ωB97X-D3(BJ) predicts that the gas-phase oxidative-addition reaction [Ir(acac)(CO)2] + PH3 → [IrH(acac)(PH2)(CO)2] (acac: acetylacetonate) has a P–H distance in the product (broken bond) of 2.77 Å, a residual P···H Mayer bond order in the product after cleavage of that bond of 0.04, a new Ir–P bond length in the product of 2.39 Å, a Mayer's bond order for the new iridium-phosphorus bond in the reaction product of 0.89, a new Ir–H bond length in the product of 1.58 Å and a Mayer's bond order for the new iridium-hydrogen bond in the reaction product of 0.86.